Computed values

Compound, Symmetry, Functional, Enthalpy of mixing ΔH_mix from the Cm end members Ga6P5Sb and Ga6As5Sb [meV atom⁻¹]
Ga6As4PSb, P1, DFT-PBEsol, 7.644